Simulation summary

1. amorphous InGaZnO4 (cooled at 270 K/ps), O atom (neighbours Ga at 1.89 Å (which has 4 O), Zn at 2.06 Å (4 O), In at 2.27 Å (4 O), In at 2.45 Å (5 O); 2.45 Å from the defect) at an O vacancy (charge +1; the missing O was bonded to 3 In and 1 Ga; nearest metals In at 1.5 Å, In at 2.1 Å, In at 2.4 Å, Ga at 2.8 Å and In at 3.6 Å): LAK on r2SCAN geometries (remark: a learned potential made the glass; this form is never the stable one in HSE06) local s spin magnetization inside the PAW sphere 0.006 electrons, n_p↑ − n_p↓ within the atomic PAW sphere 0.036 electrons